Calculated properties

ωB97M-V//ωB97X-D3(BJ) gives the dissociation of Ge(OH)⁺ into Ge⁺ and OH in the gas phase (remark: not checked against measurements) a dissociation energy at 0 K of 5.09 eV.
rev-vdW-DF2//r2SCAN+rVV10 gives the reaction Hf* + Cl* + CH4(g) → Hf(CH3)* + HCl(g) at a top Hf atom (originally bonded to 4 O and 3 Cl) on chlorinated (-111) facet of m-HfO2 carrying 9.2 Cl per square nanometre (lateral cell area of 1.31 nm²) (remark: not checked against measurements; includes the strain of a crowded layer; may include a rearrangement of the surface) a reaction energy of the ligand's uptake of 1.50 eV.